{"formula": "Cd4HgS4Se", "sg": "Cm", "xc": "GGA-PBEsol", "mean atomic volume [Å³/atom]": 25.5}
{"formula": "In3GaAl4As8", "sg": "Pm", "case": "B dopant on an Al site (site 2 of 4), B doping level: 25%", "xc": "DD-r2SCANH", "calculated largest E_g near the Fermi energy [eV]": 1.222, "calculated gap between the highest occupied and lowest unoccupied levels [eV]": 1.222}
{"formula": "Y2CN2O2(11-20)", "sg": "P-3m1", "case": "7.4 Å thin film", "xc": "MVS", "ionization potential (IP) [eV]": 4.94}
{"formula": "ordered Hf0.25Zr0.75Bi", "sg": "Pmmn", "case": "As dopant on a Bi site (site 1 of 3), 1-in-16 replacement", "xc": "PET-OMat-S (machine-learned potential)", "remark": "doubtful: it relaxed to a cell whose proportions differ from the given one's by over 8%", "substitutional energy [eV]": -1.21}
{"formula": "NaBaSrO6At", "sg": "F-43m", "xc": "r²SCAN", "remark": "doubtful: the cell and its end members may not have kept one structure", "enthalpy of mixing ΔH_mix from the Fm-3m end members NaBa2O6At and NaSr2O6At [meV atom⁻¹]": 5.185}
{"formula": "chalcopyrite AgGaSe2", "case": "Au dopant on a Ga site, 1-in-8 replacement", "xc": "GGA-PBEsol", "substitutional energy [eV]": 2.39}
{"formula": "ordered Ba0.5Sr0.25Ca0.25(110)", "sg": "P4mm", "case": "13.5 Å thin film", "xc": "HSE", "remark": "doubtful: it includes the strain energy of another functional's geometry", "surface energy σ [J/m^2]": 0.36}
{"formula": "Ba2CoNiGa4", "sg": "P-1", "xc": "GGA-PBEsol", "mean atomic volume [Å³/atom]": 21.0}
{"formula": "Sc5BiSe4(001)", "sg": "Immm", "case": "9.7 Å thin film", "xc": "GGA-PBEsol", "WF [eV]": 3.28}
{"formula": "Ta2Ru3Al(101)", "sg": "P4/mmm", "case": "5.9 Å thin film", "xc": "PET-MAD-S 1.6 (machine-learned potential)", "surface energy σ [J/m^2]": 3.10}
{"formula": "CaYRhGa", "sg": "Amm2", "xc": "PET-OMAD-S (machine-learned potential)", "K_0 [GPa]": 59}
{"formula": "RbNa2As", "sg": "Pmmn", "xc": "GGA-PBEsol", "G_VRH [GPa]": 9.05, "Hill-averaged Young's modulus [GPa]": 22.78, "highest phonon frequency at q = 0 for the cell used in the calculation [cm-1]": 210.6, "Poisson's ratio (Voigt–Reuss–Hill average)": 0.258, "polycrystalline longitudinal sound velocity [km s⁻¹]": 3.179, "shear sound speed (polycrystalline) [km s⁻¹]": 1.815}
{"formula": "Sc5TeSe5", "sg": "P-1", "case": "neutral vacancy on the Se sublattice (site 1 of 3), supercell size: 33 atoms, reference: pure elements", "xc": "r²SCAN", "energy of formation [eV]": 4.57}
{"formula": "Ba2CN2Br2", "sg": "C2/m", "xc": "GGA-PBEsol", "formation energy from the elements [eV per atom]": -1.56}
{"formula": "ordered Mg0.75Zn0.25O", "sg": "Imm2", "xc": "r2SCAN+D3(BJ)", "calculated E_gap [eV]": 3.15}
{"formula": "Sc5Ge3", "sg": "P6_3/mcm", "case": "W dopant on a Sc site (8-fold site), 1-in-20 replacement", "xc": "HSE", "remark": "doubtful: it includes the strain energy of another functional's geometry", "substitutional energy [eV]": 1.96}
{"formula": "pašavaite (Pd3Pb2Te2)", "case": "neutral vacancy on the Pd sublattice (10-fold site), supercell size: 28 atoms, reference: pure elements", "xc": "HSE", "remark": "doubtful: it includes the strain energy of another functional's geometry", "energy of formation [eV]": 1.13}
{"formula": "Sc4C2F3", "sg": "P-3m1", "xc": "SevenNet-l3i5 (machine-learned potential)", "remark": "doubtful: it includes the strain energy of another functional's geometry", "formation energy from the elements [eV per atom]": -2.15}
{"formula": "RhNbO4(001)", "sg": "P2/c", "case": "5.1 Å thin film", "xc": "vdW-DF-cx", "ionization potential (IP) [eV]": 5.55}
{"formula": "Cs2RbKCd4P4", "sg": "C2/m", "xc": "PET-OMat-S (machine-learned potential)", "mean atomic volume [Å³/atom]": 31.9}
{"formula": "Fr2AlSb2", "sg": "C2/c", "case": "neutral Al-on-Sb antisite defect, supercell size: 30 atoms, reference: pure elements", "xc": "PET-MAD-S 1.6 (machine-learned potential)", "energy of formation [eV]": 1.34}
{"formula": "Li4HF3", "sg": "Pm-3m", "case": "O substituting for F, 1 in 12", "xc": "GGA-PBEsol", "a-axis length [Å]": 4.010, "mean dopant-site bond length (CN = 6) [Å]": 1.950, "change in cell volume per atom [%]": 0.429}
{"formula": "Zn3Sb2O6", "sg": "P2_1/c", "xc": "r²SCAN", "elastic-constant Debye temperature T_D [K]": 243.8}
{"formula": "LaY5N6", "sg": "C2/m", "xc": "GGA-PBEsol", "a-axis length [Å]": 6.037, "lattice parameter b [Å]": 10.46, "unit-cell edge length c [Å]": 6.030}
{"formula": "ZnIn2SSe3", "sg": "P1", "case": "neutral Se-on-S antisite defect, supercell size: 35 atoms, reference: pure elements", "xc": "optB88-vdW", "remark": "doubtful: it includes the strain energy of another functional's geometry", "energy of formation [eV]": 0.33}
{"formula": "Au16Al7Ge", "sg": "P4/mmm", "case": "far pair", "xc": "HSE", "remark": "doubtful: it includes the strain energy of another functional's geometry", "pair interaction energy (negative = attractive) [eV]": 0.005}
{"formula": "ordered GaP0.125As0.875", "sg": "R3", "case": "Ge dopant on a Ga site (site 2 of 4), 1-in-16 replacement", "xc": "GGA-PBEsol", "remark": "doubtful", "net magnetic moment of the simulation cell (spin only) [μB]": 0.404, "maximum site-projected spin moment [μB]": 0.042}
{"formula": "ScNiAlN", "sg": "P4/nmm", "xc": "GGA-PBEsol", "density of states within about 0.2 eV of the Fermi energy [states/eV per atom]": 0.442, "G_VRH [GPa]": 59.03, "Hill-averaged Young's modulus [GPa]": 156.9, "elastic modulus C11 [GPa]": 201.9, "elastic modulus C12 [GPa]": 132.7, "elastic modulus C13 [GPa]": 110.7}
{"formula": "NaAcPb2S4", "sg": "I4/mmm", "case": "Ca dopant on a Na site, 1-in-4 replacement", "xc": "r²SCAN", "calculated largest E_g near the Fermi energy [eV]": 1.227, "calculated gap between the highest occupied and lowest unoccupied levels [eV]": 0.000}
{"formula": "Y3Sc2In2N7", "sg": "R3m", "case": "Ca substituting for Y (site 1 of 3), 1 in 9", "xc": "HSE", "remark": "doubtful: it includes the strain energy of another functional's geometry", "substitutional energy [eV]": 3.21}
{"formula": "NiRu4", "sg": "I4/mmm", "xc": "PBEsol+DMFT", "maximum PM-phase persistent d-shell moment [μB]": 0.159, "maximum equal-time d-shell moment [μB]": 1.589, "quasiparticle mass enhancement factor m*/m_b": 1.327}
{"formula": "HfSnZnN", "sg": "Cmcm", "xc": "HSE", "mean atomic volume [Å³/atom]": 18.9}